First-principles data

fully strained Si₀.₇₅Ge₀.₂₅ on Si(001), Ge atom (bonded to 4 Si at 2.39 to 2.42 Å; 3.8 Å from the defect's centre; 6.2 Å into the Si0.75Ge0.25 from the other interface) at a Ge vacancy (charge -1; spin moment 1 μB; 7.6 Å into the Si0.75Ge0.25 from the interface) in a stack / PBEsol ΔSCF on HSE06 geometries (remark: atoms' shifts narrowly missed their lab check; one small model of the interface) / Ge 2p binding-energy shift excluding final-state screening, vs. the same atom with no defect: -0.24 eV / final-state contribution to the Ge 2p core-level shift relative to the same atom without the defect: -0.06 eV